Lu2RuTe2 (I-42d)
functional: DFT-r2SCAN
density: 9.40 g/cm³
energy above competing phases: 197 meV/atom
cohesive energy: 4.88 eV/atom
states at Fermi level: 0.07 per eV per atom